Simulation summary

t-HfO2 (112) slab in vacuum (P42/nmc, 8 cation layers), hkl in the 3.6 × 3.6 × 5.2 Å cell setting, 3 HCl/36 Å² adsorbed on each face / r2SCAN+rVV10 (remark: not checked against measurements; it may have no barrier to the lower form; sensitive to the arrangement of H; only metastable) / mean bond length in cation layer 7 (counted from the face with the higher vacuum level) 2.157 Å / mean bond length in cation layer 8 (counted from the face with the higher vacuum level) 2.198 Å
vacuum-separated Hf0.5Zr0.5O2 (110) slab containing 8 cation layers and constructed from the monoclinic structure (space group P21/c), Hf and Zr alternating plane by plane, 1 surface O swapped for 2 Cl apiece on each side of a cell of area 38 Å² / r2SCAN+rVV10 (remark: not checked against measurements) / mean bond length in cation layer 7 (counted from the face with the higher vacuum level) 2.157 Å / mean bond length in cation layer 8 (counted from the face with the higher vacuum level) 2.161 Å